Computed values

According to rev-vdW-DF2//r2SCAN+rVV10, the removal of one surface atom as SiCl2(g) on Si(110) with a full top-site H termination (one H per top Si atom) after adsorbing 2.4 HCl per nm² (1.25 nm² cell) (remark: not checked against measurements; a rebuilt layer, which a real surface needn't reach; an upper bound) has a removal energy (at the easiest site found, with any ligands taken from the surface) of 1.57 eV.